Mg8Pt2In (C2/m) / r2SCAN / average Bader charge of Mg: 1.39 e / average Bader charge of Pt: -4.19 e / average Bader charge of In: -2.76 e
Sc2WB6 (P6/mmm) / r2SCAN / 3d orbital population per Sc atom (occupied states): 2.0 / occupied Sc 3d band center relative to the Fermi level: -3.69 eV / 5d orbital population per W atom (occupied states): 4.7 / occupied W 5d band center relative to the Fermi level: -4.16 eV / 2p orbital population per B atom (occupied states): 2.5 / occupied B 2p band center relative to the Fermi level: -5.27 eV